Relaxed structures from a DFT study of N on P's site at the In core of the 30° Shockley partial in InP (F-43m)

They can include metastable forms and reference structures, such as a clean host or a free molecule. Learned potentials proposed many of the starting structures, and made any amorphous part.

The defect in the dipole's cell (In288NP287), relaxed in r2SCAN:
576
Lattice="22.3452 -20.4671 0.9988 21.172 20.4671 -0.9253 0 0 16.707" pbc="T T T"
P 13.006 9.793 -0.407
In 15.432 10.642 -0.28
In 29.913 10.634 -0.343
P 15.461 13.208 -0.261
P 17.898 6.389 -0.226
P 25.146 6.373 -0.188
In 20.319 7.226 -0.189
In 27.552 7.22 -0.238
P 20.287 9.782 -0.208
P 27.515 9.776 -0.25
In 22.701 10.626 -0.199
P 22.701 13.183 -0.165
In 17.889 14.049 -0.18
In 25.107 14.032 -0.197
In 25.227 3.819 -0.125
P 17.956 16.608 -0.092
P 25.131 16.589 -0.116
In 20.382 17.472 -0.064
In 15.862 0.444 0.037
In 32.492 3.826 -0.045
P 13.524 -0.479 0.142
In 27.995 -2.987 0.246
In 13.549 -3.035 0.295
P 30.526 -7.225 0.393
P 32.97 -3.745 0.384
In 11.177 -6.57 0.487
In 32.947 -6.327 0.489
P 11.227 -4.053 0.496
P 8.739 -7.289 0.621
In 6.348 -3.008 0.74
In 35.387 -2.86 0.836
P 6.395 -0.444 0.872
In 4.062 0.47 0.99
P 42.929 -0.434 1.087
In 40.526 0.427 1.146
P 35.516 -0.299 1.224
P 4.403 3.005 1.245
In 6.856 3.834 1.306
P 6.919 6.391 1.422
P 9.976 -0.637 1.634
In 35.629 3.819 1.567
P 35.915 6.38 1.571
In 9.358 7.209 1.618
P 11.893 2.924 1.719
In 31.148 7.303 1.711
P 31.13 9.842 1.737
In 11.796 10.674 1.665
N 33.529 3.186 1.761
In 14.305 3.829 1.846
P 14.245 6.386 1.764
P 28.767 6.386 1.838
P 16.654 9.79 1.817
In 26.315 10.624 1.848
In 28.824 3.823 1.924
P 21.529 6.376 1.909
In 16.671 7.232 1.851
In 23.942 7.221 1.903
P 23.907 9.778 1.888
In 19.076 10.633 1.878
P 19.093 13.192 1.909
P 26.306 13.181 1.879
In 21.508 14.045 1.932
P 31.373 -0.367 1.996
P 19.193 2.977 1.958
P 26.427 2.969 1.97
In 21.61 3.821 1.978
P 21.566 16.604 2.018
In 23.977 17.468 1.997
P 24.148 -0.449 2.111
In 12.245 0.412 2.145
In 19.355 0.428 2.138
In 26.537 0.415 2.078
In 21.913 -16.619 2.248
P 16.952 -0.425 2.187
P 19.5 -17.484 2.299
P 21.994 -14.061 2.336
In 24.412 -13.209 2.342
In 21.986 -6.401 2.341
P 21.923 -3.845 2.264
In 17.104 -2.979 2.3
In 24.337 -2.999 2.273
In 17.154 -13.235 2.403
P 17.18 -10.67 2.43
P 24.443 -10.649 2.373
In 19.589 -9.812 2.378
In 26.865 -9.799 2.418
P 19.574 -7.252 2.36
P 26.865 -7.237 2.386
P 14.71 -3.846 2.41
P 29.258 -3.807 2.362
In 31.676 -2.886 2.401
In 33.528 1.015 2.421
In 14.753 -6.403 2.451
In 29.288 -6.373 2.461
In 9.963 -3.103 2.479
P 31.726 -10.682 2.562
In 12.375 -9.817 2.574
P 12.357 -7.266 2.613
P 34.164 -7.217 2.6
In 7.536 -6.442 2.72
In 36.592 -6.373 2.81
P 7.56 -3.888 2.778
In 7.823 0.43 2.805
P 36.642 -3.806 2.89
In 39.095 -2.998 3.002
P 2.97 -0.439 3.092
In 0.582 0.437 3.139
P 39.325 -0.447 3.215
In 36.923 0.385 3.305
P 8.132 2.93 3.379
P 37 2.965 3.544
In 32.515 3.923 3.62
In 10.591 3.727 3.746
P 10.583 6.312 3.729
In 34.769 7.275 3.673
P 32.362 6.464 3.761
In 13.001 7.216 3.835
P 13.005 9.79 3.773
In 29.928 10.655 3.843
P 30.115 2.972 3.94
In 27.566 7.229 3.93
P 27.528 9.787 3.927
In 15.43 10.642 3.893
P 15.454 13.206 3.906
P 15.53 2.973 3.972
In 17.96 3.82 4.031
P 17.89 6.378 3.952
P 25.159 6.377 3.989
In 20.312 7.224 3.991
P 20.287 9.783 3.97
In 22.703 10.633 3.978
P 22.714 13.194 4.012
In 17.881 14.041 3.998
In 25.125 14.051 3.981
In 30.082 0.391 4.059
P 22.83 2.971 4.076
In 25.237 3.82 4.062
P 17.947 16.598 4.087
P 25.187 16.614 4.061
In 20.365 17.466 4.115
P 27.703 -0.451 4.187
P 20.587 -0.436 4.215
In 15.664 0.428 4.238
In 22.983 0.419 4.205
P 23.117 -17.473 4.33
In 25.539 -16.611 4.338
In 20.722 -2.988 4.349
In 18.239 -16.63 4.369
P 25.622 -14.055 4.433
In 20.777 -13.214 4.428
P 23.205 -7.245 4.436
P 18.319 -3.84 4.382
P 25.566 -3.846 4.378
In 27.985 -2.988 4.421
P 13.223 -0.433 4.371
P 18.367 -14.07 4.475
In 28.048 -13.208 4.5
P 20.804 -10.654 4.463
P 28.088 -10.645 4.517
In 16.001 -9.801 4.529
In 23.219 -9.803 4.456
P 15.976 -7.248 4.521
In 18.378 -6.395 4.451
In 25.625 -6.402 4.462
P 32.991 -3.728 4.537
In 13.477 -2.984 4.477
P 13.602 -10.652 4.629
In 30.516 -9.792 4.628
P 30.532 -7.218 4.568
In 11.114 -6.358 4.675
In 32.951 -6.311 4.657
P 11.058 -3.766 4.691
P 8.734 -7.259 4.802
In 6.432 -3.002 4.909
In 35.447 -2.96 5.006
P 6.73 -0.44 4.998
In 4.282 0.427 5.134
P 42.889 -0.442 5.269
In 40.506 0.438 5.322
In 33.553 0.726 5.33
P 35.801 -0.456 5.447
P 4.435 2.983 5.41
In 6.876 3.817 5.463
P 6.928 6.38 5.584
In 35.945 3.882 5.706
P 35.975 6.441 5.748
In 9.36 7.209 5.785
In 11.791 10.68 5.839
P 11.841 2.889 5.928
P 33.527 3.208 5.857
P 14.231 6.362 5.947
In 31.161 7.251 5.883
P 31.139 9.806 5.906
In 14.276 3.798 6.035
In 28.902 3.812 6.039
P 28.774 6.373 6.007
In 16.659 7.221 6.027
P 16.647 9.783 5.992
In 26.315 10.617 6.023
P 31.377 -0.389 6.139
P 19.198 2.979 6.132
P 26.479 2.975 6.138
P 21.533 6.377 6.084
In 23.947 7.219 6.076
P 23.905 9.776 6.064
In 19.071 10.63 6.055
P 19.09 13.19 6.087
P 26.3 13.173 6.061
In 21.506 14.046 6.105
In 21.613 3.822 6.154
P 21.567 16.606 6.189
In 23.978 17.478 6.158
P 16.971 -0.434 6.284
P 24.175 -0.438 6.313
In 19.367 0.428 6.274
In 26.573 0.423 6.293
P 19.469 -17.471 6.445
In 21.888 -16.616 6.414
P 21.989 -14.058 6.509
In 24.405 -13.201 6.517
P 24.441 -10.643 6.547
P 19.584 -7.233 6.544
In 21.996 -6.39 6.522
P 14.711 -3.856 6.536
P 21.931 -3.834 6.45
P 29.261 -3.81 6.53
In 17.103 -2.986 6.457
In 24.345 -2.989 6.454
In 17.197 -13.186 6.581
P 17.204 -10.631 6.615
In 19.611 -9.79 6.559
In 26.865 -9.796 6.596
P 26.864 -7.236 6.561
In 14.758 -6.412 6.607
In 29.288 -6.372 6.635
In 31.686 -2.9 6.561
In 12.103 0.404 6.566
P 31.726 -10.683 6.734
In 12.374 -9.824 6.708
P 12.36 -7.275 6.701
P 34.159 -7.212 6.775
In 7.53 -6.457 6.913
In 9.926 -3.102 6.92
In 36.598 -6.409 6.999
P 7.528 -3.908 7.001
P 36.663 -3.857 7.089
In 39.101 -3.007 7.189
P 2.992 -0.425 7.189
In 7.677 0.445 7.231
In 0.592 0.438 7.273
P 39.387 -0.461 7.417
In 37.007 0.389 7.558
P 8.084 2.965 7.581
P 9.93 -0.628 7.744
P 37.099 2.967 7.768
In 34.772 7.299 7.844
In 10.556 3.746 7.942
P 10.572 6.325 7.907
P 13.004 9.792 7.946
P 32.359 6.498 7.983
In 12.994 7.219 8.011
In 29.925 10.614 8.014
P 15.561 2.979 8.146
In 32.413 3.958 8.051
P 17.898 6.392 8.128
In 27.568 7.21 8.104
P 20.286 9.784 8.147
P 27.523 9.767 8.101
In 15.433 10.633 8.076
P 15.462 13.195 8.098
P 22.838 2.971 8.248
P 30.056 2.983 8.159
In 17.977 3.84 8.203
In 25.253 3.814 8.221
P 25.159 6.37 8.164
In 20.32 7.228 8.166
In 22.701 10.627 8.155
P 22.699 13.185 8.19
In 17.886 14.044 8.181
In 25.106 14.032 8.159
P 25.128 16.589 8.239
In 30.242 0.417 8.318
P 17.957 16.603 8.277
In 20.381 17.471 8.296
P 20.547 -0.426 8.397
P 27.821 -0.432 8.37
In 15.86 0.445 8.39
In 22.956 0.417 8.384
P 23.114 -17.472 8.489
In 25.542 -16.615 8.494
In 20.708 -2.979 8.525
P 13.522 -0.478 8.496
In 18.312 -16.624 8.578
P 25.624 -14.057 8.598
In 20.796 -13.205 8.609
P 20.818 -10.646 8.641
In 23.231 -9.796 8.637
P 23.218 -7.238 8.613
In 18.368 -6.383 8.629
In 25.636 -6.392 8.638
P 18.3 -3.826 8.561
P 25.581 -3.836 8.554
In 13.549 -3.035 8.649
In 28.001 -2.978 8.592
P 18.391 -14.062 8.652
In 28.053 -13.22 8.667
P 28.089 -10.654 8.69
In 15.99 -9.784 8.707
P 15.96 -7.229 8.703
P 30.531 -7.222 8.741
P 32.984 -3.718 8.718
P 13.581 -10.614 8.804
In 30.516 -9.796 8.803
In 11.178 -6.57 8.843
In 32.947 -6.298 8.832
In 33.541 0.673 8.845
P 11.227 -4.053 8.851
P 8.744 -7.304 8.976
In 6.346 -3.011 9.096
In 35.452 -2.95 9.168
P 6.389 -0.445 9.228
In 4.054 0.468 9.346
P 42.951 -0.437 9.456
In 40.552 0.423 9.529
P 35.763 -0.451 9.597
P 4.392 3.005 9.598
In 6.847 3.834 9.658
P 6.915 6.39 9.775
In 35.911 3.902 9.858
P 35.98 6.45 9.91
P 9.973 -0.638 9.987
In 9.354 7.207 9.97
In 11.791 10.676 10.014
P 11.891 2.923 10.072
P 33.572 3.023 10.099
P 14.244 6.386 10.118
In 31.16 7.281 10.094
P 31.138 9.827 10.105
In 14.303 3.829 10.199
In 28.847 3.825 10.238
P 28.774 6.385 10.195
In 16.67 7.232 10.206
P 16.652 9.791 10.177
P 23.912 9.775 10.239
In 19.074 10.633 10.234
In 26.323 10.618 10.199
P 26.309 13.176 10.231
P 19.201 2.981 10.311
P 26.448 2.967 10.325
In 21.622 3.822 10.33
P 21.535 6.377 10.261
In 23.95 7.218 10.253
P 19.091 13.191 10.27
In 21.505 14.045 10.288
P 31.558 -0.339 10.42
In 26.594 0.412 10.44
P 21.563 16.603 10.379
In 23.974 17.468 10.354
P 16.952 -0.422 10.54
P 24.19 -0.439 10.472
In 12.242 0.411 10.498
In 19.354 0.431 10.489
In 21.927 -16.619 10.603
P 21.934 -3.832 10.618
In 24.349 -2.99 10.625
P 19.52 -17.482 10.651
P 22.001 -14.06 10.69
In 17.207 -13.185 10.749
In 24.417 -13.208 10.695
P 24.446 -10.647 10.726
In 19.613 -9.787 10.73
P 19.587 -7.232 10.713
P 26.865 -7.238 10.738
In 21.999 -6.387 10.694
P 29.26 -3.817 10.703
In 17.106 -2.977 10.654
In 31.666 -2.86 10.731
P 17.206 -10.631 10.782
In 26.867 -9.799 10.77
In 14.754 -6.401 10.805
In 29.288 -6.376 10.808
P 14.711 -3.844 10.764
In 9.961 -3.105 10.833
P 31.723 -10.684 10.914
In 12.38 -9.819 10.928
P 34.158 -7.216 10.946
P 12.36 -7.268 10.968
In 7.541 -6.453 11.074
P 7.561 -3.897 11.131
In 36.594 -6.404 11.179
In 7.821 0.431 11.157
P 36.651 -3.846 11.267
In 39.087 -2.991 11.365
P 2.97 -0.438 11.455
In 0.581 0.437 11.513
P 39.325 -0.439 11.599
In 36.935 0.462 11.659
P 8.129 2.932 11.73
P 37.097 3.011 11.929
In 34.775 7.255 12.019
In 10.589 3.728 12.099
P 10.582 6.312 12.082
P 13.003 9.791 12.124
In 32.399 3.9 12.176
P 32.364 6.449 12.172
In 12.999 7.217 12.188
In 29.937 10.639 12.209
P 15.531 2.973 12.324
P 30.033 2.985 12.348
P 17.891 6.377 12.306
P 25.163 6.376 12.344
In 20.313 7.223 12.342
In 27.57 7.226 12.287
P 20.289 9.781 12.323
P 27.532 9.784 12.283
In 15.429 10.642 12.257
In 22.705 10.631 12.329
P 15.452 13.206 12.283
In 25.127 14.048 12.332
In 30.182 0.424 12.403
P 22.843 2.974 12.43
In 17.961 3.82 12.381
In 25.255 3.82 12.415
P 22.716 13.192 12.365
In 17.878 14.046 12.358
P 25.19 16.612 12.412
In 22.985 0.421 12.547
P 17.938 16.605 12.453
In 20.36 17.466 12.475
P 20.589 -0.434 12.563
P 27.787 -0.44 12.555
In 15.661 0.428 12.59
P 23.112 -17.471 12.697
In 25.536 -16.613 12.698
P 18.321 -3.838 12.735
P 25.577 -3.838 12.732
In 20.724 -2.986 12.701
P 13.221 -0.434 12.723
In 18.328 -16.614 12.755
P 18.388 -14.054 12.83
P 25.621 -14.056 12.789
In 20.796 -13.202 12.785
P 20.814 -10.643 12.817
In 23.229 -9.795 12.811
P 23.212 -7.237 12.79
In 18.379 -6.393 12.804
In 25.633 -6.395 12.814
In 13.476 -2.986 12.831
In 27.999 -2.987 12.76
In 28.046 -13.209 12.855
P 28.086 -10.647 12.871
In 16 -9.802 12.881
P 15.976 -7.248 12.875
P 30.526 -7.225 12.919
P 32.963 -3.743 12.885
P 13.602 -10.666 12.981
In 30.513 -9.797 12.982
In 11.115 -6.362 13.029
In 32.946 -6.324 13.008
P 11.058 -3.769 13.044
P 8.738 -7.271 13.16
In 6.435 -3.003 13.259
In 35.409 -2.995 13.347
P 6.735 -0.441 13.351
In 4.289 0.427 13.49
P 42.876 -0.441 13.642
P 35.718 -0.447 13.746
In 40.49 0.439 13.705
P 4.438 2.983 13.766
In 6.878 3.818 13.817
P 6.929 6.381 13.939
In 35.965 3.893 14.054
P 35.963 6.442 14.109
In 9.361 7.21 14.14
In 33.548 0.666 14.188
In 11.794 10.679 14.193
P 11.842 2.889 14.279
P 14.231 6.363 14.299
In 31.172 7.231 14.288
P 31.142 9.791 14.284
P 33.552 3.142 14.363
In 14.277 3.798 14.387
P 21.531 6.376 14.435
P 28.769 6.388 14.379
In 16.66 7.219 14.381
In 23.943 7.22 14.427
P 16.65 9.781 14.35
P 23.905 9.775 14.415
In 19.073 10.629 14.408
In 26.313 10.617 14.374
P 19.094 13.189 14.439
P 26.301 13.173 14.413
P 19.197 2.977 14.482
P 26.469 2.976 14.515
In 21.611 3.821 14.501
In 28.878 3.837 14.452
In 21.51 14.044 14.458
P 21.572 16.603 14.541
In 23.983 17.477 14.509
P 16.968 -0.436 14.635
P 31.364 -0.441 14.582
In 19.362 0.426 14.621
In 26.562 0.421 14.619
P 24.167 -0.44 14.656
In 21.897 -16.615 14.795
P 21.932 -3.836 14.804
In 17.102 -2.989 14.81
In 24.346 -2.991 14.805
P 19.479 -17.472 14.856
P 21.99 -14.057 14.871
In 17.194 -13.191 14.931
In 24.405 -13.201 14.875
P 24.44 -10.643 14.904
In 19.608 -9.793 14.911
P 19.582 -7.236 14.898
P 26.86 -7.239 14.917
In 21.995 -6.392 14.875
P 14.709 -3.859 14.89
P 29.247 -3.823 14.886
In 31.682 -2.978 14.941
In 12.105 0.405 14.92
P 17.199 -10.637 14.968
In 26.863 -9.799 14.951
In 14.757 -6.416 14.961
In 29.284 -6.386 14.989
P 31.726 -10.682 15.089
In 12.373 -9.833 15.059
P 12.359 -7.283 15.055
P 34.157 -7.213 15.129
In 7.529 -6.453 15.262
In 9.928 -3.102 15.272
In 36.585 -6.377 15.363
P 7.529 -3.905 15.352
P 36.622 -3.808 15.468
In 39.073 -2.995 15.543
P 2.999 -0.427 15.543
In 0.601 0.437 15.629
In 7.683 0.447 15.583
P 39.271 -0.436 15.775
In 36.89 0.467 15.917
P 8.089 2.967 15.933
P 9.934 -0.628 16.097
P 37.008 3.014 16.186
In 34.75 7.286 16.215
In 10.56 3.748 16.295
P 10.574 6.327 16.261
P 32.373 6.389 16.373
In 12.997 7.22 16.364
P 15.56 2.978 16.498
P 22.82 2.968 16.602
P 30.077 2.996 16.562
In 17.976 3.837 16.555
P 20.533 -0.433 16.745
P 27.757 -0.444 16.715
In 22.938 0.414 16.724
In 30.133 0.448 16.654
P 23.127 -17.474 16.858
In 25.551 -16.614 16.854
P 18.295 -3.834 16.914
P 25.575 -3.841 16.91
In 20.703 -2.985 16.878
In 18.261 -16.619 16.964
P 18.37 -14.063 17.012
P 25.626 -14.057 16.955
In 20.782 -13.21 16.967
In 28.055 -13.221 17.023
P 20.809 -10.652 16.996
P 28.088 -10.655 17.046
In 23.223 -9.801 16.992
P 23.211 -7.243 16.968
In 18.362 -6.392 16.984
In 25.63 -6.397 16.995
In 15.982 -9.799 17.063
P 15.954 -7.241 17.057
P 13.571 -10.628 17.16
In 30.514 -9.8 17.159
